[r2SCAN] Zr (space group P63/mmc), Pt migration by the vacancy mechanism, on Zr's site, paired with a vacancy of Zr (remark: this method missed its lab check on differences between solutes): activation energy of diffusion with equilibrium vacancies = 3.05 eV, activation energy of diffusion at a fixed vacancy concentration = 0.76 eV
[TASK on r2SCAN+rVV10 geometries] a shorted capacitor of polar (Pca21) Hf0.5Zr0.5O2 (111) between Ir(111) electrodes, 6 cation planes thick, ordered alloy, fcc Ir strained to fit the film, abrupt single-domain model, polarization counted from cubic fluorite, with 1/2 O removed and 1/2 N added for each outermost cation at its top interface, polarized toward the top interface (remark: not checked against measurements): shift of the top interface's electron barrier from the stoichiometric interface's = -0.60 eV
[r2SCAN] Ni3Si (space group Pm-3m), Zr diffusion by exchange with a vacancy, Ni sublattice, paired with V_Ni, rich limits at the elemental references or the onset of spontaneous vacancy formation, other compounds not considered (remark: this method missed its lab check; diffusion in real samples may be far faster): activation energy of diffusion with equilibrium vacancies (Ni-rich) = 2.23 eV, activation energy of diffusion with equilibrium vacancies (Si-rich) = 1.65 eV
[RPBE on r2SCAN geometries] TiSi (space group Pnma), Pd migration by the interstitial mechanism, axes b < c < a (remark: not checked against measurements): migration barrier (along [010]) = 1.48 eV, migration barrier (in all three dimensions) = 1.72 eV, solution energy at the highest saddle (against bulk Pd) = 4.42 eV